First-principles data

Electrons as charge carriers in antifluorite Rb2O [Fm-3m, cubic] was studied in r²SCAN + spin-orbit coupling, where its Seebeck coefficient α for a doping density of 1e+18/cm³ at 900 K equals -509 μV/K, its Seebeck coefficient α for a doping density of 1e+19/cm³ at 900 K equals -313 μV/K and its Seebeck coefficient α for a doping density of 1e+20/cm³ at 900 K equals -136 μV/K.

Holes in PtSe2 [R-3m, rhombohedral] was studied in r²SCAN + spin-orbit coupling (remark: The undoped crystal's own electrons and holes change the coefficient by 10 μV/K or more up to 10¹⁹ per cm³ at 600 K and up to 10²⁰ at 900 K, and the second set's often at heavier doping and lower temperature too. Those values, of which some even have their sign reversed, hang on the gap, and on giving electrons and holes the same relaxation time. r2SCAN usually makes a gap too narrow. HSE06 gives these bands a gap of 0.76 eV), where its Seebeck coefficient α for a doping density of 1e+18/cm³ at 900 K equals -183 μV/K, its Seebeck coefficient α for a doping density of 1e+19/cm³ at 900 K equals -98 μV/K, its Seebeck coefficient α for a doping density of 1e+20/cm³ at 900 K equals 256 μV/K and its Seebeck coefficient α for a doping density of 1e+21/cm³ at 900 K equals 135 μV/K.

Within r²SCAN + spin-orbit coupling, holes in MgZn2As2 [P-3m1, trigonal] (remark: The undoped crystal's own electrons and holes change the coefficient by 10 μV/K or more up to 10¹⁹ per cm³ at 600 K and up to 10²⁰ at 900 K, and the second set's often at heavier doping and lower temperature too. Those values, of which some even have their sign reversed, hang on the gap, and on giving electrons and holes the same relaxation time. r2SCAN usually makes a gap too narrow. HSE06 gives these bands a gap of 0.58 eV) is found to have a Seebeck coefficient α for a doping density of 1e+18/cm³ at 900 K of -208 μV/K, a Seebeck coefficient α for a doping density of 1e+19/cm³ at 900 K of -21 μV/K, a Seebeck coefficient α for a doping density of 1e+20/cm³ at 900 K of 248 μV/K and a Seebeck coefficient α for a doping density of 1e+21/cm³ at 900 K of 113 μV/K.

Within HSE06 + spin-orbit coupling, electrons as charge carriers in HgCd2Te3 [Cc, monoclinic] is found to have a Seebeck coefficient α for a doping density of 1e+18/cm³ at 900 K of -300 μV/K and a Seebeck coefficient α for a doping density of 1e+19/cm³ at 900 K of -139 μV/K.

Within r²SCAN + spin-orbit coupling, electrons as charge carriers in YCl3 [C2/m, monoclinic] is found to have a Seebeck coefficient α for a doping density of 1e+18/cm³ at 900 K of -777 μV/K, a Seebeck coefficient α for a doping density of 1e+19/cm³ at 900 K of -579 μV/K, a Seebeck coefficient α for a doping density of 1e+20/cm³ at 900 K of -381 μV/K and a Seebeck coefficient α for a doping density of 1e+21/cm³ at 900 K of -188 μV/K.

Electrons as charge carriers in CuHg2AlS4 [I-4, tetragonal] was studied in HSE06 + spin-orbit coupling, where its Seebeck coefficient α for a doping density of 1e+18/cm³ at 900 K equals -413 μV/K, its Seebeck coefficient α for a doping density of 1e+19/cm³ at 900 K equals -224 μV/K and its Seebeck coefficient α for a doping density of 1e+20/cm³ at 900 K equals -83 μV/K.

Within r²SCAN + spin-orbit coupling, electrons in YSbS3 [P21/m] (remark: The undoped crystal's own electrons and holes change the coefficient by 10 μV/K or more up to 10¹⁸ per cm³ at 900 K, and the second set's often at heavier doping and lower temperature too. Those values hang on the gap, and on giving electrons and holes the same relaxation time. r2SCAN usually makes a gap too narrow. HSE06 gives these bands a gap of 1.36 eV) is found to have a Seebeck coefficient α for a doping density of 1e+18/cm³ at 900 K of -530 μV/K, a Seebeck coefficient α for a doping density of 1e+19/cm³ at 900 K of -476 μV/K, a Seebeck coefficient α for a doping density of 1e+20/cm³ at 900 K of -279 μV/K and a Seebeck coefficient α for a doping density of 1e+21/cm³ at 900 K of -78 μV/K.

Electrons as charge carriers in CdZnSeS [P3m1, trigonal] was studied in HSE06 + spin-orbit coupling, where its Seebeck coefficient α for a doping density of 1e+18/cm³ at 900 K equals -405 μV/K, its Seebeck coefficient α for a doping density of 1e+19/cm³ at 900 K equals -216 μV/K and its Seebeck coefficient α for a doping density of 1e+20/cm³ at 900 K equals -76 μV/K.